{"compound": "Y2ScRh3", "system": "slab model of the (010) surface, thickness ≈ 14 Å, indexed as {110} in the underlying cubic cell, Ir substituted for the outermost Rh", "method": "BEEF-vdW", "vacuum work function [eV]": 3.62}
{"compound": "SnAt2", "system": "Ag substituting for Sn in a sheet, 1 in 12", "method": "DFT-r2SCAN", "vacuum work function [eV]": 5.59}
{"compound": "YScSb2", "space_group": "P-3m1, trigonal", "system": "(11-20) face, slab thickness = 12.6 Å", "method": "DFT-r2SCAN", "vacuum work function [eV]": 4.22}
{"compound": "PrCd2", "system": "slab model of the (10-10) surface, thickness t ≈ 9 Å", "method": "DFT-HSE06", "vacuum work function [eV]": 4.35}